Simulation summary

Q: What does DFT (r2SCAN) give for OsO2 (space group Pa-3)?
A: The cell parameter a is 4.879 Å.

Q: What does hybrid DFT (HSE06) give for wurtzite-type GaN with lutetium substituted on 4.17% of the cation sites (cell and ions relaxed to zero stress, single Ga46Lu2N48 SQS cell) (remark: not checked against measurements)?
A: The a-axis lattice constant is 3.207 Å and the c-axis lattice parameter is 5.198 Å.